DFT results

| Formula | System | Theory | Remark | ¹⁷O quadrupolar coupling constant C_Q [MHz] |
|---|---|---|---|---|
| a-InGaZnO<sub>4</sub> (cooling rate 3 K/ps) | O atom (bonded to 3 In at 2.05 to 2.20 Å), pristine, quenched model 3 | HSE06 on r2SCAN geometries | such values missed their lab check; a learned potential made the glass | 3.59 |